Computed values

Q: What does r²SCAN on HSE06 geometries give for Sn on Ga's site next to interstitial F in InGaZnO4 in P2/m (Ga and Zn ordered in rows, charge +1, spin 1/2, about Cs symmetry, nucleus: Zn with 4 O at 1.96 to 1.99 Å, 3.53 Å from the atom with the most spin, mean of 2 alike)?
A: The quadrupole coupling eQVzz/h of ⁶⁷Zn is 8.33 MHz and the net spin on the atom (in its Voronoi cell) is 0.008 electrons.